Simulation summary

According to r²SCAN+rVV10, the (12-32) surface of In3GaO6 in R-3 has a surface energy γ of 1.61 J m-2. According to r²SCAN+rVV10, the (10-10) surface of AlSiCN in P3m1 (remark: may be polar) has a surface energy γ of 3.00 J m-2. At the r2SCAN meta-GGA level, the (100) surface of Zr3P in P42/n shows a surface energy γ of 1.96 J m-2. At the r²SCAN+rVV10 level, the (110) surface plane of Ba3Cl4F4Pb in P4mm, No. 99 shows a surface energy γ of 0.74 J m-2. According to r2SCAN meta-GGA, the (100) surface plane of Ba3LiO21Ta3Zr5 in Cmc21, No. 36 has a surface energy γ of 1.15 J m-2. At the r2SCAN meta-GGA level, the (211) surface of Zr4CN in Imma shows a surface energy γ of 2.00 J m-2. According to r2SCAN meta-GGA, the (001) surface of K2Dy(CO3)(PO4) in P21/m has a surface energy γ of 0.30 J m-2. According to r2SCAN meta-GGA, the (10-10) surface plane of CaCu5 in P6/mmm, No. 191 has a surface energy γ of 1.27 J m-2. At the r2SCAN meta-GGA level, the (021) surface plane of ordered Mg2.5Zn0.5N2 in Pmmn, No. 59 shows a surface energy γ of 0.95 J m-2. At the r²SCAN+rVV10 level, the (011) surface plane of N3SrW in P21/c, No. 14 (remark: perhaps lowered by a distortion) shows a surface energy γ of 1.21 J m-2. According to r2SCAN meta-GGA, the (100) surface of La3MgN in Pm-3m has a surface energy γ of 0.74 J m-2. At the r²SCAN+rVV10 level, the (321) surface plane of Ag3Bi4O12 in Im-3, No. 204 shows a surface energy γ of 1.04 J m-2.